First-principles data

[DFT (PBEsol)] Sc₃AsS₂ (space group P3̄m1), (101̄0) surface plane, film thickness 9.6 Å: calculated energy gap = 0.00 eV
[HISS] lead tin sulfide (PbSnS₂) (space group C2/m), (010) surface plane, film thickness 4.1 Å: IP = 5.47 eV
[HSE06 hybrid DFT] MgCu₂SiTe₂S₂ (space group Pmn2₁): mean Te–neighbor distance (4 nearest neighbors) = 2.616 angstrom
[BEEF-vdW] CaMg₆Cu₆ intermetallic (space group P6/mmm), neutral calcium-on-magnesium antisite (14-fold site), 39-atom cell, chemical potentials of the pure elements (remark: doubtful: it includes the strain energy of another functional's geometry): ΔEf = 0.46 eV
[r2SCAN meta-GGA] VSn intermetallic (space group I4/mmm), (001) surface plane, film thickness 14.8 Å: surface energy γ = 0.64 J m⁻²
[optB88-vdW] KBiO2 (space group C2/c), Pb substituting for Bi, 1 in 8 (remark: doubtful: it includes the strain energy of another functional's geometry): energy of substitution = 1.13 eV
[r2SCAN meta-GGA] MnFe₃Co₄Ni₈ intermetallic (space group Pmm2), copper incorporated on the nickel sublattice (site 1 of 8), x_Cu = 6.25%: average DOS within approximately ±0.4 eV of the Fermi level = 0.594 states/eV per atom, spin polarization near EF = -55.10 %, net spin magnetization integrated over the cell = 48.04 μB, highest spin moment of any atom = 3.546 μB
[DFT (PBEsol)] ordered Rb₀.₅K₀.₅Br₀.₅I₀.₅ (space group P4/mmm), (110) surface plane, film thickness 10.4 Å: EA = 1.70 eV
[DFT (PBEsol)] Sr₂IrZn intermetallic (space group R3m), lanthanum incorporated on the strontium sublattice (site 1 of 2), 1-in-14 replacement: energy of substitution = -0.37 eV
[MACE-MPA-0 (machine-learned potential)] Ti₃In₂ intermetallic (space group R3̄m), (101̄1) surface plane, film thickness 7.8 Å: surface energy γ = 1.26 J m⁻²
[PET-MAD-S 1.6 (machine-learned potential)] Y6AuSe5 (space group C2/m): Hill shear modulus = 32.92 GPa, polycrystalline Young's modulus (Hill) = 83.75 GPa, ν (Hill average) = 0.272, longitudinal wave speed cL in a polycrystal = 4.099 km/s, polycrystalline transverse sound velocity = 2.294 km/s, Debye temperature (elastic) = 260.4 K
[DFT (PBEsol)] calcium palladium aluminum germanide (CaPdAl₂Ge) (space group Fmm2): calculated energy gap = 0.00 eV
[r²SCAN+D3(BJ)] ErSeI (space group Pmmn) (remark: not the ground state): atomic volume = 34.5 Å³/atom
[r2SCAN meta-GGA] MnCu5Ge2 (space group Amm2) (remark: not the ground state): average DOS within approximately ±0.4 eV of the Fermi level = 0.309 states/eV per atom, spin polarization near EF = -12.70 %, highest spin moment of any atom = 3.838 μB, mixing enthalpy with respect to P63/mmc Mn₃Ge and P63/mmc Cu₃Ge = -2.769 meV per atom
[SevenNet-l3i5 (machine-learned potential)] scandium aluminum oxide (Sc₃AlO) (space group Pmmm) (remark: doubtful: it relaxed to a cell whose proportions differ from the given one's by over 8%): bulk elastic modulus = 79 GPa
[r²SCAN+SOC] ZrCuGa intermetallic (space group Imm2), neutral copper-on-zirconium antisite (site 2 of 2), 24-atom host supercell: average DOS within approximately ±0.4 eV of the Fermi level = 0.560 states/eV per atom
[r2SCAN meta-GGA] HfMn₂Ga₅ intermetallic (space group C2/m), zirconium incorporated on the hafnium sublattice, 1-in-4 replacement: energy of substitution = -0.46 eV
[SevenNet-0 (machine-learned potential)] Ge₅Si₂C (space group Cm), neutral carbon vacancy, 32-atom cell, chemical potentials of the pure elements: ΔEf = -1.55 eV
[PET-OMat-S (machine-learned potential)] Ba₃Zn₄Ga₂ intermetallic (space group C2/m), neutral gallium-on-zinc antisite (next to 2 Ga and 1 Zn), 27-atom cell, chemical potentials of the pure elements: ΔEf = -0.43 eV
[r2SCAN meta-GGA] zirconium titanium nitride (ZrTi₃N) (space group Pm3̄m), neutral zirconium-on-titanium antisite, 40-atom host supercell: average outward breathing displacement of the defect's nearest neighbours = 0.092 angstrom, max. displacement of host atoms = 0.092 angstrom
[DFT (PBEsol)] Ti5Si3 (space group P63/mcm), Zn substituting for Si, 1 in 18: average DOS within approximately ±0.4 eV of the Fermi level = 0.705 states/eV per atom
[HISS] Ag₄TeO₅ (space group I4/m), (001) surface plane, film thickness 3.9 Å (remark: doubtful: this k-mesh is coarse for a metal): EA = 4.89 eV
[TASK] Sn2S2TeSe (space group Pmc21): energy at which optical absorption first reaches 10 per micrometre = 2.243 eV, 589 nm reflectivity = 27.86 %, real part of the complex refractive index at 589 nm = 3.192, absorption index k at 589 nm = 0.353, real part of the complex refractive index at 193 nm = 2.382, absorption index k at 193 nm = 2.266
[r2SCAN meta-GGA] Au3AgSn3 (space group R-3): unit-cell parameter a = 8.108 angstrom, unit cell dimension c = 17.41 angstrom, mass per unit volume = 10.60 g/cm3, average nearest-neighbor distance ⟨dNN⟩ = 2.759 angstrom, separation of the closest pair of atoms = 2.738 angstrom